Simulation summary

Crystal & Space group & Case & Method & Remark & Energy difference ΔE with respect to the unstrained lattice [meV per atom] \\
\hline
Mg$_{2}$Pd$_{3}$Sb & P$\bar{3}$m1, No. 164 & biaxially strained by +2.4% in the (0001) plane & r²SCAN+SOC & doubtful & 12.22 \\